First-principles data

Formula; Space group; System; Functional; Remark; Result
Ti5AlI2; I4/mmm; uniaxial [001] strain of -2%; LDA; -; "energy relative to the unstrained structure 1.368 meV per atom; uniaxial stress (+ tensile, − compressive) -1.080 GPa"
Pb5Si3C4; Pm; -; revTPSS; -; density of states within about 0.4 eV of the Fermi energy 0.285 states/eV per atom
SnO (tin monoxide); -; sheet, uniaxial strain of +1.2% parallel to the shortest primitive vector; HSEsol; -; ionization energy 6.1 eV
Zr2SiGeO8; Imm2; -; LAK; -; average volume per atom 11 Å3/atom
LiC; Fm-3m; -; PBEsol+D3(BJ); doubtful: it includes the strain energy of another functional's geometry; total energy with respect to the Immm structure 1880 meV per atom
In3GaSe4; Cmmm; +3% [001] uniaxial strain, lateral dimensions fixed; r2SCAN+rVV10; -; computed band gap 0.0 eV
Bi2O2Se; I4/mmm; +3.6% biaxial strain in the (110) plane, other dimensions held; PET-OMAD-S (machine-learned potential); -; minimum optical phonon frequency ω_min at the Γ point (imaginary modes negative) -50.53 cm-1
Al4PAs3; P-43m; uniaxial [001] strain of +1%; r2SCAN; -; "energy relative to the unstrained structure 0.582 meV per atom; uniaxial stress (+ tensile, − compressive) 0.858 GPa"